At the PBEsol + non-self-consistent spin-orbit coupling on rescaled r2SCAN geometries level, AuAl2 (space group Fm-3m) (remark: not checked against measurements) shows a bulk ballistic conductance per area at 300 K (along [1-10]) of 0.666 ×10¹⁵ S/m².